MnLaGeO5 [Pbam] by r2SCAN+U => volume 12 Å³/atom
Mo2NbAg2Te6 [C2/m] by r2SCAN+rVV10 => bulk modulus 49 GPa
Ac4SbS3 [C2/m] by DFT-r2SCAN => calculated band gap 0.0 eV
lanthanum monotelluride [P-6m2], wavelength: 633, thickness: 10 by DFT-PBEsol => least plasma energy over polarisations 2.76 eV, ratio of the second-greatest to the greatest of the three principal plasma energies 0.92, width of the clear window above the lowest plasmon 0.00 eV, reflectance at 633 nm 19 %, plasmonic quality −ε1/ε2 at 633 nm 0.00, lightness L* 57